compound, space group, theory, ρλ figure of merit along the worst transport axis [×10⁻¹⁶ Ω m²]
IrCu2Zn5, I4/mmm, DFT-r2SCAN, 17.9
orthorhombic platinum titanium silicide Pt2TiSi, Cmcm, DFT-r2SCAN, 27.7
tetragonal hafnium tantalum ruthenium silicide Hf2TaRu5Si2, P4/mbm, DFT-r2SCAN, 377